Calculated properties

compound, symmetry, functional, V/N [Å³/atom]
Mn5Co6Ge, No. 71, DFT (r2SCAN), 11.5
Li2Sn2Se3, No. 2, DFT (r2SCAN), 27.4